Simulation summary

Sr7Cu8RhO16 (I4/mmm, tetragonal) by r2SCAN+U => calculated density 5.96 g/cm³, energy relative to the most stable decomposition products 96 meV/atom
fresnoite-type Tl2V3O8 by r2SCAN+U => calculated density 5.29 g/cm³, energy relative to the most stable decomposition products -16 meV/atom
LiSnP (R-3m, rhombohedral) by r2SCAN+rVV10 => calculated density 4.25 g/cm³, energy relative to the most stable decomposition products 8 meV/atom, cohesive energy (E_coh) 3.28 eV per atom, electronic DOS g(E_F) 0.06 per eV per atom
CsSc(SeO3)2 (Pnma) by r2SCAN+rVV10 => calculated density 4.28 g/cm³, energy relative to the most stable decomposition products -50 meV/atom, cohesive energy (E_coh) 4.69 eV per atom
ordered Sr0.25Ca0.75SnO3 (Pm, monoclinic) by DFT (r2SCAN) => calculated density 5.76 g/cm³, energy relative to the most stable decomposition products 8 meV/atom, cohesive energy (E_coh) 5.25 eV per atom
MnFe6Co (R-3m) by DFT (r2SCAN) => calculated density 7.78 g/cm³, energy relative to the most stable decomposition products 68 meV/atom, cohesive energy (E_coh) 4.50 eV per atom, electronic DOS g(E_F) 0.44 per eV per atom
Zr4Co2In5 (P2/m, monoclinic) by DFT (r2SCAN) => calculated density 7.86 g/cm³, energy relative to the most stable decomposition products -8 meV/atom, cohesive energy (E_coh) 4.42 eV per atom, electronic DOS g(E_F) 0.34 per eV per atom
Y2NICl2 (C2/m, monoclinic) by r2SCAN+rVV10 => calculated density 3.95 g/cm³, energy relative to the most stable decomposition products 41 meV/atom, cohesive energy (E_coh) 5.16 eV per atom